Computed values

TiOBr (Pmmn) by rev-vdW-DF2 => D_calc 4.43 g/cm3, decomposition energy (negative if stable) 31 meV atom⁻¹, Fermi-level density of states 0.61 per eV per atom [measured: density = 4.22 g/cm³ (293 K, pycnometry)]
InCsCl₃ (No. 225) by r2SCAN+rVV10 => D_calc 3.63 g/cm3, decomposition energy (negative if stable) 30 meV atom⁻¹, cohesive energy (E_coh) 3.25 eV/atom
Pt2In3 (P-3m1) by r2SCAN meta-GGA => D_calc 12.13 g/cm3, decomposition energy (negative if stable) 14 meV atom⁻¹, cohesive energy (E_coh) 4.31 eV/atom, Fermi-level density of states 0.20 per eV per atom
Bi₂ReZr₆ (No. 189) by DFT (PBEsol) => D_calc 9.62 g/cm3, Fermi-level density of states 1.10 per eV per atom
rhombohedral CsGeBr3 (R3m) by r2SCAN+rVV10 => D_calc 4.24 g/cm3, decomposition energy (negative if stable) -28 meV atom⁻¹, cohesive energy (E_coh) 3.10 eV/atom
Pb₂Hg₂TmNa₃ (No. 166) by r2SCAN meta-GGA => D_calc 8.49 g/cm3, Fermi-level density of states 0.494 per eV per atom
In₂Ca₄N (No. 141) by r2SCAN+rVV10 => D_calc 3.90 g/cm3, decomposition energy (negative if stable) -37 meV atom⁻¹, cohesive energy (E_coh) 3.52 eV/atom, Fermi-level density of states 0.28 per eV per atom [measured: In2Ca4N (tetragonal): density = 3.82 g/cm³ (X-ray density from lattice parameters)]
T-TaErO₄ by r2SCAN meta-GGA => D_calc 9.50 g/cm3, decomposition energy (negative if stable) 17 meV atom⁻¹
Mg3SnBr6Cl2 (P-3m1) by r2SCAN+rVV10 => D_calc 3.76 g/cm3, decomposition energy (negative if stable) 59 meV atom⁻¹, cohesive energy (E_coh) 3.26 eV/atom
KIO3 (Pna21) by r2SCAN meta-GGA => D_calc 4.00 g/cm3, decomposition energy (negative if stable) -92 meV atom⁻¹, cohesive energy (E_coh) 3.12 eV/atom [measured: KIO3 (monoclinic): density = 3.89 g/cm³ (298 K)]
TiNbCCl2 (P3m1) by DFT (PBEsol) => D_calc 4.51 g/cm3, Fermi-level density of states 0.25 per eV per atom
Os₂Ac₂I (No. 187) by r2SCAN+rVV10 => D_calc 10.34 g/cm3, decomposition energy (negative if stable) -68 meV atom⁻¹, cohesive energy (E_coh) 5.89 eV/atom, Fermi-level density of states 0.85 per eV per atom
KCaLuCN₂F₄ (No. 62) by r2SCAN meta-GGA => D_calc 3.65 g/cm3, decomposition energy (negative if stable) 55 meV atom⁻¹, cohesive energy (E_coh) 5.55 eV/atom
Ta₂BiLaO₈ (No. 5) by r2SCAN+rVV10 => D_calc 8.68 g/cm3, decomposition energy (negative if stable) 19 meV atom⁻¹, cohesive energy (E_coh) 6.86 eV/atom
Ti₂BiNaO₆ (No. 6) by DFT (PBEsol) => D_calc 6.10 g/cm3 [measured: Na0.5Bi0.5TiO3 (alloy, rhombohedral perovskite, R3c): density = 6.01 g/cm³ (ceramic, X-ray density, powder XRD Rietveld)]
HfPb₃SiS₇ (No. 173) by r2SCAN+rVV10 => D_calc 5.99 g/cm3, decomposition energy (negative if stable) 30 meV atom⁻¹, cohesive energy (E_coh) 4.51 eV/atom
AlKO₂ (No. 46) by r2SCAN+rVV10 => D_calc 2.86 g/cm3, decomposition energy (negative if stable) 12 meV atom⁻¹, cohesive energy (E_coh) 5.43 eV/atom
CaInF3 (R3m) by r2SCAN meta-GGA => D_calc 4.01 g/cm3, decomposition energy (negative if stable) 104 meV atom⁻¹, cohesive energy (E_coh) 4.62 eV/atom
Ni2ZrGe (P63/mmc) by r2SCAN meta-GGA => D_calc 8.20 g/cm3, cohesive energy (E_coh) 5.36 eV/atom, Fermi-level density of states 0.645 per eV per atom
Cs2Te2 (Cmmm) by r2SCAN+rVV10 => D_calc 4.89 g/cm3, decomposition energy (negative if stable) 26 meV atom⁻¹, cohesive energy (E_coh) 2.72 eV/atom
ZrS3 (P21/m) by r2SCAN+rVV10 => D_calc 3.72 g/cm3, decomposition energy (negative if stable) -92 meV atom⁻¹, cohesive energy (E_coh) 5.24 eV/atom [measured: density = 3.82 g/cm³]
CsAuCl3 (P4/mbm) by rev-vdW-DF2 => D_calc 4.94 g/cm3, decomposition energy (negative if stable) 6 meV atom⁻¹, Fermi-level density of states 0.10 per eV per atom
AgSbTe2 (R-3m) by r2SCAN+rVV10 => D_calc 7.24 g/cm3, cohesive energy (E_coh) 2.84 eV/atom, Fermi-level density of states 0.246 per eV per atom [measured: AgSbTe2 (Fm-3m): density = 7.12 g/cm³ (composition may be Ag19Sb29Te52)]
PtBaH₄ (No. 140) by r2SCAN+rVV10 => D_calc 6.70 g/cm3, cohesive energy (E_coh) 3.48 eV/atom